First-principles data

At the PBEsol ΔSCF on r2SCAN+rVV10 geometries level, a surface Al atom (bonded to 3 O, and to N of the adsorbate; 0.3 Å above the adsorbate-free surface's top heavy atom; one of 2 alike) beside intact adsorbed SiH(NMe2)3 on bare α-Al2O3(0001) (coverage 0.73 per nm²) (remark: its lab check passed, but had no case like this) shows a core-level Al 2p3/2 binding-energy shift (relative to the substrate's own line) of -0.24 eV.
At the RPBE ΔSCF on r2SCAN+rVV10 geometries level, a surface Al atom (bonded to 6 Ni and 2 Al, and to F and N of the adsorbate; 0.3 Å above the adsorbate-free surface's top heavy atom) beside reacted NF3 (split into N (on Al and Ni) and 3 × F (on Al)) on clean NiAl(110) slab (surface coverage 1.08 nm⁻²) (remark: its lab check passed, but had no case like this; other products may be lower) shows a core-level Al 2p3/2 binding-energy shift (relative to the substrate's own line) of 0.68 eV.
At the PBEsol ΔSCF on r2SCAN+rVV10 geometries level, a surface Al atom (bonded to 3 N, and to S of the adsorbate; 0.1 Å below the adsorbate-free surface's top heavy atom) beside intact adsorbed EtSH on bare AlN(10-10) (coverage 1.08 per nm²) (remark: its lab check passed, but had no case like this; at best metastable, as a reacted form is lower) shows a core-level Al 2p3/2 binding-energy shift (relative to the substrate's own line) of 0.38 eV.
According to r2SCAN ΔSCF on r2SCAN+rVV10 geometries, a surface Al atom (bonded to 6 Ru and 4 Al, and to Cl and Si of the adsorbate; level with the adsorbate-free surface's top heavy atom) beside reacted SiCl2 (split into ClSi (on Al and Ru) and Cl (on Al and Ru)) on clean RuAl(110) slab (surface coverage 1.00 nm⁻²) (remark: its lab check passed, but had no case like this; other products may be lower) has a core-level Al 2p3/2 binding-energy shift (relative to the substrate's own line) of 1.00 eV, an initial-state part of the Al 2p3/2 shift (relative to the substrate's own line) of 1.02 eV and a final-state (screening) part of the Al 2p3/2 shift (relative to the substrate's own line) of -0.02 eV.